AM05 run on AlIn2GaTe4 [I222] (remark: doubtful: the cell and its end members may not have kept one structure) finished: energy of mixing from In3GaTe4 and Al3GaTe4 in the I-42m structure = 61.36 meV/atom